DFT results

pair of neutral He and Ru atoms in vacuum, screened-to-unscreened ratio of the internuclear potential, for the lowest state found | scalar-relativistic r2SCAN (remark: not checked against measurements) | screening function at an interatomic distance of 0.3 Å 0.187 | screening function at an interatomic distance of 0.35 Å 0.153 | screening function at an interatomic distance of 0.4 Å 0.124 | screening function at an interatomic distance of 0.45 Å 0.101 | screening function at an interatomic distance of 0.5 Å 0.0818 | screening function at an interatomic distance of 0.6 Å 0.0547
reactant complex (RC) of the protolysis BBr3(g) + CH3OH(g) → BBr2OCH3(g) + HBr(g), spin multiplicity 1 | ωB97X-D3(BJ) | r_H–Br (bond formed during the reaction) 2.68 Å | MBO(H–Br) for the bond formed during the reaction 0.03
amorphous phase of In-Ga-Zn-O with 2:1:2 cation stoichiometry, H atom (neighbours In at 1.89 Å (which has 5 O), In at 1.94 Å (4 O); nearest O at 2.62 and 2.94 Å) at an O vacancy holding two H (charge 0; as two H on metals; the missing O was bonded to 2 In and 2 Zn; nearest metals In at 2.2 Å, In at 2.2 Å, Zn at 2.6 Å, Zn at 3.1 Å and In at 3.7 Å) | HSE06 on r2SCAN geometries (remark: such values missed their lab check, which had only other elements; a learned potential made the glass) | ²H C_Q 0.066 MHz | quadrupolar asymmetry parameter ηQ 0.10
atomic H adsorbed on Al-terminated RuAl(100) precovered with 9.3 Al per nm², slab cell with a surface area of 1.07 nm² | RPBE//rev-vdW-DF2 (remark: the same calculation in rev-vdW-DF2 missed its lab check on clean surfaces) | formation energy with H2(g) as the reference state 0.07 eV | change in E_ads with respect to the pristine surface (positive = less strongly bound) 0.23 eV